First-principles data

Zn<sub>4</sub>CaSe<sub>5</sub> in P2<sub>1</sub>3 by r2SCAN+rVV10 -> formation energy -1.04 eV/atom
HfSrTeO<sub>6</sub> in P312 by PBE0 -> formation energy -2.43 eV/atom
Hg<sub>3</sub>TeSe<sub>2</sub> in Cc by r2SCAN+rVV10 -> formation energy -0.20 eV/atom
TcTi<sub>15</sub>Pb<sub>8</sub>O<sub>39</sub>N in Pm by r2SCANh -> formation energy -2.71 eV/atom